crystal  symmetry  case  theory  remark  result
amorphous In-Ga-Zn oxide (In:Ga:Zn = 4:1:1)  -  O atom (bonded to 3 In and 1 Zn; 3.57 Å from the defect) at interstitial H (charge +1; as a hydroxyl; nearest metals In at 2.5 Å, In at 2.5 Å, In at 2.8 Å, In at 3.0 Å and In at 3.3 Å)  r2SCAN meta-GGA  such values missed their lab check; a learned potential made the glass  NQCC C_Q for ¹⁷O -2.32 MHz; η$_{Q}$ 0.10
amorphous InZnO_x (In/Zn = 1/3)  -  O atom (bonded to 1 In and 3 Zn; 3.84 Å from the defect) at two interstitial H from a split H2 (charge 0; as one H on metal and a hydroxyl; the metals nearest to either H are Zn at 1.6 Å, Zn at 2.3 Å, Zn at 2.4 Å, Zn at 2.4 Å and Zn at 2.6 Å)  r2SCAN meta-GGA  not checked against measurements; a learned potential made the glass; with the core hole its sign may differ  ΔE$_{B}$(O 1s, initial state) with respect to the pristine-film O average -0.28 eV; O 1s binding energy shift in the initial-state approximation, relative to the same atom without the defect 0.15 eV
gallium nitride (GaN)  -  Li–Al complex ($\mathrm{Li_{Ga}}$–$\mathrm{Al_{Ga}}$), M$_{tot}$ = 2 μ_B at q = 0, M$_{tot}$ = 1 μ_B at q = -1  DD-r2SCAN  from an extrapolated curve; such values missed their lab check  Franck–Condon relaxation energy in charge state 0 after a vertical transition from charge state -1 0.58 eV; Huang–Rhys factor S for relaxation in charge state 0 from the geometry of charge state -1 14
GaAs  F-43m  Si on Ga's site at the As core of the Frank partial of vacancy type, Burgers vector 1/3⟨111⟩, line along ⟨110⟩, fault plane (111), lowest core structure found, one defect per 16.0 Å of line  r2SCAN meta-GGA  not checked against measurements; includes the potential of a charged line, which depends on the cell  (+1/-1) transition level above the bulk valence band maximum for the defect at the dislocation core 0.63 eV
Si$_{2}$H$_{6}$* → SiH$_{3}$SiH$_{2}$* + H* on acac-precovered Mo(110) (2.3 acac/nm²)  -  1.75 nm² cell, acac: acetylacetonate  harmonic transition-state theory on RPBE//rev-vdW-DF2  it may split as it lands; the layer has a lower arrangement that the search missed; further bonds break past the saddle  log10 of the forward rate constant in s⁻¹ at 200 °C 13.0; log10 of the forward rate constant in s⁻¹ at 300 °C 13.0; log10 of the forward rate constant in s⁻¹ at 400 °C 13.1
zirconium disilicide (ZrSi$_{2}$)  Cmcm, orthorhombic  Y diffusion by exchange with a vacancy, Zr-site substitution with a V_Zr partner, c < a < b setting, rich conditions bounded by elemental references or zero vacancy formation energy, other phases neglected  r2SCAN meta-GGA  this method missed its lab check; diffusion in real samples may be far faster  activation energy of diffusion with equilibrium vacancies, Zr-rich 8.15 eV; activation energy of diffusion with equilibrium vacancies, Si-rich 6.56 eV
zircon-type ZrSiO$_{4}$  -  substitutional N on the O site ($\mathrm{N_{O}}$), charge +2, spin 1/2, about C1 symmetry, nucleus: Zr with 7 O at 2.02 to 2.45 Å and 1 N at 2.21 Å, 2.21 Å from the atom with the most spin  DD-PBE0 on HSE06 geometries  a lower, rearranged state exists  e²qQ/h (⁹¹Zr) -28.5 MHz; Voronoi atomic spin population ρ -0.008 electrons
outward diffusion of N at the Al-terminated γ-TiAl(110) surface  -  indices of the four-atom cell, 1.5 N atoms/nm², from its most stable site 2.15 to 5 Å deep to that up to 2.15 Å deep  BEEF-vdW on rescaled rev-vdW-DF2 geometries  not checked against measurements  overall barrier height excluding zero-point energy 2.14 eV
an O vacancy near the interface of SiO2 on Si(111)  -  4.5 Å into the amorphous SiO2 from interface 1, at a site bonded to 2 Si  TASK  one site in one model; shallow levels aren't counted  stable charge state throughout the Si band gap 0.00 e
interstitial Cu near the interface of amorphous HfO2 on amorphous InGaZn4O7  -  1.7 Å into the amorphous InGaZn4O7 from interface 2, bonded to 4 O at charge +3, bonded to 3 O + 2 Zn at charge +1  HSE06 hybrid DFT  one site in one model; shallow levels aren't counted; includes a wider rearrangement of the stack; the defect moves or rebonds away from this site; its depth differs with its charge  equilibrium charge state for E$_{F}$ = E$_{VBM}$ of a-InGaZn$_{4}$O$_{7}$ 3 e; equilibrium charge state at E$_{F}$ = E$_{C}$ in a-InGaZn$_{4}$O$_{7}$ 2 e
single Ir atom adsorbed at the B step edge (triangular microfacet) of Zr(0001)  -  -  transition-state theory on PBEsol  the same calculation in r2SCAN+rVV10 missed its lab check on barriers; only a scale, as the barrier is under 3 kT  edge-diffusion jump rate per path along the base of the step at 100 °C 1.3e+11 s⁻¹; edge-diffusion jump rate per path along the base of the step at 250 °C 2.7e+11 s⁻¹; edge-diffusion jump rate per path along the base of the step at 400 °C 4.1e+11 s⁻¹
glassy InGaZnO$_{4}$  -  O atom (bonded to 1 In and 2 Ga; 2.90 Å from the defect) at an O vacancy holding two H (charge 0; as one H on metal and a hydroxyl; the missing O was bonded to 3 In; nearest metals In at 2.0 Å, In at 2.2 Å, In at 2.3 Å, Zn at 3.0 Å and In at 3.2 Å)  HSE06 on r2SCAN geometries  such values missed their lab check; a learned potential made the glass; includes a lasting rearrangement of the glass  NQCC C_Q for ¹⁷O 5.49 MHz